{"formula": "HZO (HfZrO4)", "sg": "P21/m, No. 11", "case": "(010) slab, d_slab = 3.6 Å", "xc": "GGA-PBE", "electron affinity χ [eV]": 2.56}
{"formula": "zinc oxide (ZnO)", "sg": "P42/mnm, No. 136", "case": "(100) slab, d_slab = 8.3 Å", "xc": "GGA-PBE", "electron affinity χ [eV]": 4.27, "lab value": "ZnO (P63mc): electron affinity = 4.4 eV"}